Calculated properties

[HSE06 on r²SCAN geometries] a-InGaZnO4 (cooling rate 3 K/ps), O atom (neighbours Ga at 1.87 Å (which has 4 O), Ga at 1.91 Å (5 O), Zn at 2.15 Å (4 O), Zn at 2.24 Å (3 O); 3.17 Å from the defect) at an O vacancy (charge 0; the missing O was bonded to 1 Ga and 3 Zn; nearest metals Ga at 1.6 Å, Zn at 1.8 Å, Zn at 1.8 Å, Zn at 3.1 Å and Ga at 3.4 Å) (remark: such values missed their lab check; a learned potential made the glass): ¹⁷O quadrupole coupling C_Q (eQV_zz/h) = 2.74 MHz, quadrupolar asymmetry parameter ηQ = 0.29